Calculated properties

| formula | case | theory | remark | E<sub>seg</sub> relative to the most stable site in bulk Mo (negative if bound) [eV] |
|---|---|---|---|---|
| oxygen interstitial in the asymmetric 61.9° (1 -5 5)/(-7 -1 1) coincidence boundary (Σ17) of bcc molybdenum | site ranked 19 of 60 from the most stable by a learned potential, 0.71 solute atoms per nm² | DFT (PBEsol) | not checked against measurements | -1.74 |